{"compound": "Ru(CO)4* dissociation into Ru(CO)3* and CO* on H-precovered Ru(0001) (3.9 H/nm²)", "system": "in-plane cell area 1.02 nm²", "method": "r2SCAN+rVV10//rev-vdW-DF2", "remark": "the same calculation in rev-vdW-DF2 missed its lab check on clean surfaces' barriers; the search may have missed a lower arrangement of the layer; an earlier saddle may be higher", "energy of the transition state relative to the gas-phase reactant [eV]": -4.34}
{"compound": "reaction Mo((CH3)3CN)2(N(CH3)2)2* → Mo((CH3)3CN)2(CH3NCH2)(N(CH3)2)* + H* on Mo(110) precovered with 1.1 (CH3)3CN per nm²", "system": "in-plane cell area 1.75 nm²", "method": "RPBE//rev-vdW-DF2", "energy of the transition state relative to the gas-phase reactant [eV]": 0.94, "energy of the transition state less that on the clean surface, both relative to the gas [eV]": 0.89}
{"compound": "the reaction RhCl(PF3)2* → RhCl(PF3)* + PF3* on Rh(111) precovered with 6.4 Cl per nm²", "system": "1.57 nm² cell", "method": "r2SCAN+rVV10//rev-vdW-DF2", "remark": "the same calculation in rev-vdW-DF2 missed its lab check on clean surfaces' barriers; the saddle has no imaginary mode on a rigid slab; any barrier to entering the layer is left out; the saddle is mainly another motion than the bond's breaking; the slab's lower magnetic state isn't used", "energy of the transition state relative to the gas-phase reactant [eV]": -0.70}
{"compound": "the reaction Ti(N(CH3)2)4* → Ti(CH3NCH2)(N(CH3)2)3* + H* on Si-terminated C54-TiSi2(111) precovered with 17.6 Ti per nm²", "system": "1.82 nm² cell", "method": "r2SCAN+rVV10//rev-vdW-DF2", "remark": "the same calculation in rev-vdW-DF2 missed its lab check on clean surfaces' barriers; the barrier may be too high, as the path starts above the reactants' lowest state; the program warned about an electronic state", "energy of the transition state relative to the gas-phase reactant [eV]": -3.16}
{"compound": "the reaction Ir(acac)3* → Ir(CH3C(O)CC(CH3)O)(acac)2* + H* on Ir(111)", "system": "acac: acetylacetonate", "method": "RPBE//rev-vdW-DF2", "energy of the transition state relative to the gas-phase reactant [eV]": 2.08}